Calculated properties

gaseous RhO(Me-amd)(CO)2, Me-amd: N,N'-dimethylacetamidinate by PW6B95-D3(BJ)//ωB97X-D3(BJ) (remark: a species has a lower, rearranged form) -> ΔE(singlet → triplet) 8.4 kJ/mol
gaseous Ru(OOH)Cl3 by ωB97M-V//ωB97X-D3(BJ) -> ΔE(singlet → triplet) 23.1 kJ/mol
gaseous Co(SiCl3)(CO)3 by r2SCAN-D4//ωB97X-D3(BJ) -> ΔE(singlet → triplet) 61.7 kJ/mol